{"formula": "tungsten molybdenum carbide (WMo5C6)", "sg": "Amm2", "xc": "DFT-PBEsol", "average DOS within approximately ±0.4 eV of the Fermi level [states/eV per atom]": 0.213}
{"formula": "magnesium manganese zinc nitride (MgMnZnN3)", "sg": "Cc", "case": "+2.4% (100) biaxial strain, out-of-plane dimension fixed", "xc": "DFT-PBE", "average DOS within approximately ±0.4 eV of the Fermi level [states/eV per atom]": 0.223, "electron spin polarization in an energy window around EF [%]": 31.29, "maximum site-projected spin moment [Bohr magnetons]": 1.546, "E(ε) − E(0) [meV/atom]": 12.14, "mean in-plane stress σ∥ (positive = tensile) [GPa]": 7.106}
{"formula": "hafnium boride (HfB12)", "sg": "Fm-3m", "xc": "RPBE", "average DOS within approximately ±0.4 eV of the Fermi level [states/eV per atom]": 0.099}
{"formula": "titanium niobium tantalum oxide (TiNb2TaO8)", "sg": "Pm", "case": "(010)-plane biaxial strain: +1.2%", "xc": "DFT-PBE", "remark": "doubtful", "average DOS within approximately ±0.4 eV of the Fermi level [states/eV per atom]": 0.474, "electron spin polarization in an energy window around EF [%]": 6.52, "maximum site-projected spin moment [Bohr magnetons]": 0.136, "E(ε) − E(0) [meV/atom]": 2.939}
{"formula": "Mo6AgS8", "sg": "R-3", "case": "+0.75% uniaxial strain along [1-100]", "xc": "DFT-PBE", "remark": "doubtful", "average DOS within approximately ±0.4 eV of the Fermi level [states/eV per atom]": 0.542}
{"formula": "hafnium zirconium nitride (HfZr2N3)", "sg": "C2/m", "case": "C2/m site ordering, fraction of unlike pairs = 44%", "xc": "DFT-PBEsol", "average DOS within approximately ±0.4 eV of the Fermi level [states/eV per atom]": 0.301}
{"formula": "niobium tungsten sulfide (NbW3S8)", "sg": "Imm2", "xc": "DFT-PBEsol", "average DOS within approximately ±0.4 eV of the Fermi level [states/eV per atom]": 0.230}
{"formula": "intermetallic Hf3NbFe8", "sg": "P3m1", "case": "uniaxial [0001] strain of -0.8%", "xc": "LAK", "average DOS within approximately ±0.4 eV of the Fermi level [states/eV per atom]": 0.522, "electron spin polarization in an energy window around EF [%]": 17.48, "maximum site-projected spin moment [Bohr magnetons]": 2.609}
{"formula": "Bi", "sg": "Im-3m", "xc": "DFT-PBE", "average DOS within approximately ±0.4 eV of the Fermi level [states/eV per atom]": 0.679, "direction-averaged ωp [eV]": 10.02, "direction-averaged resistivity scaling figure of merit (ρ0λ) [10⁻¹⁶ Ω m²]": 6.654, "total-energy difference E − E_R-3m [meV/atom]": 129.7}
{"formula": "intermetallic Li6In5Ga", "sg": "P3m1", "xc": "DFT-PBE", "average DOS within approximately ±0.4 eV of the Fermi level [states/eV per atom]": 0.192}
{"formula": "hafnium aluminum nitride (Hf4AlN3)", "sg": "P6_3/mmc", "xc": "LAK", "average DOS within approximately ±0.4 eV of the Fermi level [states/eV per atom]": 0.228}
{"formula": "ScB5P6", "sg": "Amm2", "xc": "rev-vdW-DF2", "average DOS within approximately ±0.4 eV of the Fermi level [states/eV per atom]": 0.240}